Simulation summary

* zirconium tin oxide (ZrSnO4) (I-4m2, no. 119), under biaxial strain of +2.4% in the (001) plane: hybrid DFT (HSE06) calculated energy gap 4.69 eV
* SrMgAg5 intermetallic (I-4m2, no. 119): DFT-LDA calculated energy gap 0.00 eV
* BC3Sc3 (P4/mmm, no. 123): hybrid DFT (HSE06) calculated energy gap 0.00 eV
* wurtzite CdSe (P63mc), +1% biaxial strain in the (10-10) plane: hybrid DFT (HSE06) calculated energy gap 1.49 eV [observed: unstrained CdSe (P63mc): band gap 1.74 eV (300 K)]